Simulation summary

wz-GaN with a cation-site Nd concentration of 8.33%, cell and ions relaxed to zero stress, one Ga<sub>44</sub>Nd<sub>4</sub>N<sub>48</sub> SQS cell, single ferroelectric domain by r2SCAN (remark: the same calculation in r2SCAN+rVV10 missed its lab check) => d33 piezoelectric coefficient 3.9 pm/V, d31 piezoelectric coefficient -1.9 pm/V, d15 piezoelectric coefficient -3.7 pm/V, effective d33,f of a film clamped by its substrate, along c 2.69 pm/V
wurtzite Al0.67Sc0.33N with O on 12.5% of the anion sites and compensating vacancies on 4.17% of the cation sites, stress-free, one quasi-random Al30Sc16N42O6 cell, single domain by r²SCAN+rVV10 (remark: this method missed its lab check) => d33 piezoelectric coefficient 23.1 pm/V, d31 piezoelectric coefficient -8.0 pm/V, d15 piezoelectric coefficient -2.3 pm/V, effective d33,f of a film clamped by its substrate, along c 13.15 pm/V
polar orthorhombic (Pca21) Hf0.5Zr0.5O2 with Mg on 9.38% of the cation sites and compensating vacancies on 4.69% of the O sites, stress-free, one quasi-random Zr15Hf14Mg3O61 cell, single domain, axis 1 the long one and 3 along the polarization as counted from fluorite by HSE06 (remark: not checked against measurements) => d33 piezoelectric coefficient -0.9 pm/V, d31 piezoelectric coefficient 2.7 pm/V, d32 piezoelectric coefficient -2.5 pm/V, d15 piezoelectric coefficient 4.6 pm/V, d24 piezoelectric coefficient 16.0 pm/V, effective d33,f of a film clamped by its substrate, along c -1.16 pm/V
polar orthorhombic HfO<sub>2</sub> (space group Pca2_1) with 12.5% of the cations replaced by Ga and 12.5% by Ta, stress-free, one Hf<sub>24</sub>Ga<sub>4</sub>Ta<sub>4</sub>O<sub>64</sub> SQS, monodomain, 1 = long axis, 3 = polarization direction with fluorite as the nonpolar reference by r²SCAN+rVV10 (remark: not checked against measurements; uncertain, as one strain is very soft; functionals disagree widely) => d33 piezoelectric coefficient -2.1 pm/V
wz-ZnO with a cation-site Mg concentration of 4.17%, cell and ions relaxed to zero stress, one Zn<sub>46</sub>Mg<sub>2</sub>O<sub>48</sub> SQS cell, single ferroelectric domain by PBEsol (remark: the same calculation in r2SCAN+rVV10 missed its lab check) => d33 piezoelectric coefficient 12.0 pm/V, d31 piezoelectric coefficient -6.0 pm/V, d15 piezoelectric coefficient -13.5 pm/V, effective d33,f of a film clamped by its substrate, along c 5.89 pm/V
wurtzite GaN with Li on 12.5% of the cation sites and Si on 25% of the cation sites, stress-free, one quasi-random Ga30Si12Li6N48 cell, single domain by r²SCAN+rVV10 (remark: this method missed its lab check) => d33 piezoelectric coefficient 2.7 pm/V, d31 piezoelectric coefficient -1.3 pm/V, d15 piezoelectric coefficient -2.7 pm/V, effective d33,f of a film clamped by its substrate, along c 2.06 pm/V
Ge-doped wurtzite Al<sub>0.67</sub>Sc<sub>0.33</sub>N with Ge on 12.5% of cation sites and charge-compensating vacancies on 4.17% of cation sites, cell and ions relaxed to zero stress, one Al<sub>24</sub>Sc<sub>16</sub>Ge<sub>6</sub>N<sub>48</sub> SQS cell, single ferroelectric domain by HSE06 (remark: the same calculation in r2SCAN+rVV10 missed its lab check) => d33 piezoelectric coefficient 16.7 pm/V, d31 piezoelectric coefficient -5.5 pm/V, d15 piezoelectric coefficient -2.6 pm/V, effective d33,f of a film clamped by its substrate, along c 10.90 pm/V
Zn/Hf co-substituted wurtzite AlN with cation-site fractions of 4.17% Zn and 4.17% Hf, cell and ions relaxed to zero stress, one Al<sub>44</sub>Zn<sub>2</sub>Hf<sub>2</sub>N<sub>48</sub> SQS cell, single ferroelectric domain by LDA (remark: the same calculation in r2SCAN+rVV10 missed its lab check) => d33 piezoelectric coefficient 7.3 pm/V, d31 piezoelectric coefficient -3.0 pm/V, d15 piezoelectric coefficient -3.3 pm/V, effective d33,f of a film clamped by its substrate, along c 5.21 pm/V
Be/Sn co-substituted wurtzite GaN with cation-site fractions of 16.7% Be and 16.7% Sn, cell and ions relaxed to zero stress, one Ga<sub>32</sub>Be<sub>8</sub>Sn<sub>8</sub>N<sub>48</sub> SQS cell, single ferroelectric domain by PBEsol (remark: the same calculation in r2SCAN+rVV10 missed its lab check) => d33 piezoelectric coefficient 3.5 pm/V, d31 piezoelectric coefficient -1.7 pm/V, d15 piezoelectric coefficient -3.3 pm/V, effective d33,f of a film clamped by its substrate, along c 2.52 pm/V
wurtzite AlN with Sc on 41.7% of the cation sites, with the dopants confined to every second basal plane, stress-free, Al28Sc20N48 cell, single domain by r2SCAN => d33 piezoelectric coefficient 15.8 pm/V, d31 piezoelectric coefficient -6.2 pm/V, d15 piezoelectric coefficient -3.5 pm/V, effective d33,f of a film clamped by its substrate, along c 8.47 pm/V
wurtzite GaN with Mg on 25% of the cation sites and Nb on 12.5% of the cation sites, stress-free, one quasi-random Ga30Mg12Nb6N48 cell, single domain by LDA (remark: the same calculation in r2SCAN+rVV10 missed its lab check) => d33 piezoelectric coefficient 8.2 pm/V, d31 piezoelectric coefficient -3.3 pm/V, d15 piezoelectric coefficient -3.9 pm/V, effective d33,f of a film clamped by its substrate, along c 5.47 pm/V
wz-Al<sub>0.75</sub>Sc<sub>0.25</sub>N with a cation-site Y concentration of 2.08%, cell and ions relaxed to zero stress, one Al<sub>35</sub>Sc<sub>12</sub>YN<sub>48</sub> SQS cell, single ferroelectric domain by r²SCAN+rVV10 (remark: this method missed its lab check) => d33 piezoelectric coefficient 15.1 pm/V, d31 piezoelectric coefficient -5.7 pm/V, d15 piezoelectric coefficient -2.9 pm/V, effective d33,f of a film clamped by its substrate, along c 9.09 pm/V
Ca/Hf co-substituted wurtzite Al<sub>0.75</sub>Sc<sub>0.25</sub>N with cation-site fractions of 2.08% Ca and 2.08% Hf, cell and ions relaxed to zero stress, one Al<sub>34</sub>Sc<sub>12</sub>HfCaN<sub>48</sub> SQS cell, single ferroelectric domain by LDA (remark: the same calculation in r2SCAN+rVV10 missed its lab check) => d33 piezoelectric coefficient 20.4 pm/V, d31 piezoelectric coefficient -7.6 pm/V, d15 piezoelectric coefficient -3.2 pm/V, effective d33,f of a film clamped by its substrate, along c 11.13 pm/V
wz-Al<sub>0.83</sub>Sc<sub>0.17</sub>N with a cation-site La concentration of 2.08%, cell and ions relaxed to zero stress, one Al<sub>39</sub>Sc<sub>8</sub>LaN<sub>48</sub> SQS cell, single ferroelectric domain by PBEsol (remark: the same calculation in r2SCAN+rVV10 missed its lab check) => d33 piezoelectric coefficient 12.8 pm/V, d31 piezoelectric coefficient -5.0 pm/V, d15 piezoelectric coefficient -4.0 pm/V, effective d33,f of a film clamped by its substrate, along c 8.03 pm/V
Li/Si co-substituted wurtzite AlN with cation-site fractions of 12.5% Li and 25% Si, cell and ions relaxed to zero stress, one Al<sub>30</sub>Si<sub>12</sub>Li<sub>6</sub>N<sub>48</sub> SQS cell, single ferroelectric domain by HSE06 (remark: the same calculation in r2SCAN+rVV10 missed its lab check) => d33 piezoelectric coefficient 5.5 pm/V, d31 piezoelectric coefficient -2.1 pm/V, d15 piezoelectric coefficient -2.3 pm/V, effective d33,f of a film clamped by its substrate, along c 4.29 pm/V
polar orthorhombic (Pca21) Hf0.5Zr0.5O2 with Mg on 3.12% of the cation sites and compensating vacancies on 1.56% of the O sites, stress-free, one quasi-random Zr16Hf15MgO63 cell, single domain, axis 1 the long one and 3 along the polarization as counted from fluorite by HSE06 (remark: not checked against measurements) => d33 piezoelectric coefficient -1.3 pm/V, d31 piezoelectric coefficient -4.0 pm/V, d32 piezoelectric coefficient -2.2 pm/V, d15 piezoelectric coefficient -3.9 pm/V, d24 piezoelectric coefficient 6.5 pm/V, effective d33,f of a film clamped by its substrate, along c -3.00 pm/V
polar orthorhombic (Pca21) HfO2 with Y on 6.25% of the cation sites and compensating vacancies on 1.56% of the O sites, stress-free, one quasi-random Hf30Y2O63 cell, single domain, axis 1 the long one and 3 along the polarization as counted from fluorite by LDA (remark: not checked against measurements) => d33 piezoelectric coefficient -2.6 pm/V, d31 piezoelectric coefficient -0.8 pm/V, d32 piezoelectric coefficient -2.1 pm/V, d15 piezoelectric coefficient -1.2 pm/V, d24 piezoelectric coefficient 7.6 pm/V, effective d33,f of a film clamped by its substrate, along c -3.60 pm/V
Zn/Mo co-substituted wurtzite AlN with cation-site fractions of 12.5% Zn and 4.17% Mo, cell and ions relaxed to zero stress, one Al<sub>40</sub>Zn<sub>6</sub>Mo<sub>2</sub>N<sub>48</sub> SQS cell, single ferroelectric domain by r2SCAN (remark: the same calculation in r2SCAN+rVV10 missed its lab check) => d33 piezoelectric coefficient 6.3 pm/V, d31 piezoelectric coefficient -2.4 pm/V, d15 piezoelectric coefficient -2.5 pm/V, effective d33,f of a film clamped by its substrate, along c 4.66 pm/V
Be/Zr co-substituted wurtzite AlN with cation-site fractions of 16.7% Be and 16.7% Zr, cell and ions relaxed to zero stress, one Al<sub>32</sub>Be<sub>8</sub>Zr<sub>8</sub>N<sub>48</sub> SQS cell, single ferroelectric domain by HSE06 (remark: the same calculation in r2SCAN+rVV10 missed its lab check) => d33 piezoelectric coefficient 14.2 pm/V, d31 piezoelectric coefficient -5.3 pm/V, d15 piezoelectric coefficient -1.1 pm/V, effective d33,f of a film clamped by its substrate, along c 9.17 pm/V
indium-doped HfO<sub>2</sub> in the polar Pca2_1 phase, In on 6.25% of cation sites with compensating V_O on 1.56% of O sites, stress-free, one Hf<sub>30</sub>In<sub>2</sub>O<sub>63</sub> SQS, monodomain, 1 = long axis, 3 = polarization direction with fluorite as the nonpolar reference by r²SCAN+rVV10 (remark: not checked against measurements) => d33 piezoelectric coefficient -1.7 pm/V, d31 piezoelectric coefficient -2.4 pm/V, d32 piezoelectric coefficient -1.5 pm/V, d15 piezoelectric coefficient -1.6 pm/V, d24 piezoelectric coefficient 6.6 pm/V, effective d33,f of a film clamped by its substrate, along c -2.92 pm/V
w-Al<sub>0.67</sub>Sc<sub>0.33</sub>N with 2.08% P on the anion sublattice, cell and ions relaxed to zero stress, one Al<sub>32</sub>Sc<sub>16</sub>PN<sub>47</sub> SQS cell, single ferroelectric domain by r2SCAN (remark: the same calculation in r2SCAN+rVV10 missed its lab check) => d33 piezoelectric coefficient 18.7 pm/V, d31 piezoelectric coefficient -6.7 pm/V, d15 piezoelectric coefficient -2.2 pm/V, effective d33,f of a film clamped by its substrate, along c 10.91 pm/V
Sr/Ge co-substituted wurtzite AlN with cation-site fractions of 8.33% Sr and 8.33% Ge, cell and ions relaxed to zero stress, one Al<sub>40</sub>Sr<sub>4</sub>Ge<sub>4</sub>N<sub>48</sub> SQS cell, single ferroelectric domain by LDA (remark: the same calculation in r2SCAN+rVV10 missed its lab check) => d33 piezoelectric coefficient 6.3 pm/V, d31 piezoelectric coefficient -2.6 pm/V, d15 piezoelectric coefficient -4.8 pm/V, effective d33,f of a film clamped by its substrate, along c 4.51 pm/V
Li/Hf co-substituted wurtzite AlN with cation-site fractions of 12.5% Li and 25% Hf, cell and ions relaxed to zero stress, one Al<sub>30</sub>Hf<sub>12</sub>Li<sub>6</sub>N<sub>48</sub> SQS cell, single ferroelectric domain by HSE06 (remark: the same calculation in r2SCAN+rVV10 missed its lab check) => d33 piezoelectric coefficient 43.0 pm/V, d31 piezoelectric coefficient -14.4 pm/V, d15 piezoelectric coefficient -1.6 pm/V, effective d33,f of a film clamped by its substrate, along c 20.88 pm/V
wz-Ga<sub>0.75</sub>Sc<sub>0.25</sub>N with a cation-site La concentration of 12.5%, cell and ions relaxed to zero stress, one Ga<sub>30</sub>Sc<sub>12</sub>La<sub>6</sub>N<sub>48</sub> SQS cell, single ferroelectric domain by r²SCAN+rVV10 (remark: this method missed its lab check) => d33 piezoelectric coefficient 16.4 pm/V, d31 piezoelectric coefficient -6.8 pm/V, d15 piezoelectric coefficient -6.1 pm/V, effective d33,f of a film clamped by its substrate, along c 9.20 pm/V